Simulation summary

Formula, Space group, System, Method, Remark, Result
wurtzite-derived MoN4Zn3, -, -, r2SCAN, -, mean on site force constant (Zn) 140 N/m; mean on site force constant (Mo) 677 N/m; mean on site force constant (N) 263 N/m
NNbO3Sr2, Cmcm, free carriers (electrons), r2SCAN+SOC, "The undoped crystal's own electrons and holes change the coefficient by 10 μV/K or more up to 10¹⁸ per cm³ at 900 K, and the second set's often at heavier doping and lower temperature too. Those values hang on the gap, and on giving electrons and holes the same relaxation time. r2SCAN usually makes a gap too narrow. HSE06 gives these bands a gap of 1.52 eV", Seebeck coefficient at 600 K (doping 1e+18 per cm³) -538 μV/K; Seebeck coefficient at 600 K (doping 1e+19 per cm³) -340 μV/K; Seebeck coefficient at 600 K (doping 1e+20 per cm³) -145 μV/K